[DFT-r2SCAN] cassiterite (SnO₂), Ga_Sn–Nb_Sn complex, charge 0 (remark: such values missed their lab check, which had only other elements): Sn 3d XPS binding energy shift from the pristine host (initial-state approximation, one atom 4.7 Å away from the defect center) = -0.13 eV, Sn 3d XPS binding energy shift from the pristine host (initial-state approximation, one atom 4.9 Å away from the defect center) = 0.11 eV